DFT results

formula & space group & functional & unscreened plasma energy of the conduction electrons [eV] & lowest plasmon energy ħω_pl [eV] & opaque-surface solar absorptance α$_{sol}$ [%] & visible transmittance T$_{vis}$ at a film thickness of 10 nm [%] & mean interband ε″ (800–2500 nm) \\
\hline
MnCo$_{3}$C & Pm$\bar{3}$m, cubic & r2SCAN meta-GGA & 3.50 & 12.60 & 47 & 20 & 24 \\